First-principles data

NaAsSe2 [Pc]; r2SCAN+rVV10; formation energy: -0.64 eV per atom
Y2BiO5 [P-1]; r2SCAN+rVV10; formation energy: -2.92 eV per atom
NiGeWO6 [P2/c]; r2SCAN+U; formation energy: -1.91 eV per atom
Ni2SiO5 [P-1]; r2SCAN+U; formation energy: -1.69 eV per atom
Ca5VP4 [P21/m]; r2SCAN; formation energy: -1.16 eV per atom
Al2WO6 [Pbcn]; r2SCAN; formation energy: -2.86 eV per atom
Ga2Si [C2]; r2SCAN; formation energy: 0.07 eV per atom
Ag2GaAlO4 [P21/m]; r2SCAN; formation energy: -1.80 eV per atom
Bi2TeO6 [Cmce]; r2SCAN; formation energy: -1.25 eV per atom
Ag2InSbO6 [Imma]; r2SCAN+rVV10; formation energy: -1.07 eV per atom
La5Ni2 [C2/c]; r2SCAN; formation energy: -0.19 eV per atom
TiRu2P3 [R-3m]; r2SCAN+rVV10; formation energy: -0.61 eV per atom
Pd5As3 [Amm2]; r2SCAN+rVV10; formation energy: -0.35 eV per atom
Ba2LuO3(O2) [Pmmn]; r2SCAN; formation energy: -2.66 eV per atom
Sr3MgSi8 [P-3m1]; r2SCAN; formation energy: -0.26 eV per atom
IrOF4 [I4/m]; r2SCAN; formation energy: -1.41 eV per atom